First-principles data

Crystal; System; Theory; Remark; Shortest vacancy–Zr distance after geometry optimization [Å]; Shortest vacancy–O distance after geometry optimization [Å]; Shortest vacancy–Hf distance after geometry optimization [Å]; Nearest Ti distance from the moved O, relaxed geometry [Å]
(001)-oriented polar orthorhombic Hf₀.₅Zr₀.₅O₂ (space group Pca2_1) between short-circuited (0001)-oriented titanium electrodes; 8 cation planes thick, ordered alloy, hcp Ti strained to fit the film, abrupt single-domain model, polarization counted from cubic fluorite, polarized from bottom to top, with one O moved from the film's outermost layer into the electrode at the top interface, one per 79 Å², neutral cell; r2SCAN+rVV10; "not checked against measurements; the film became distorted at an interface"; 2.09; 2.29; 1.92; 2.04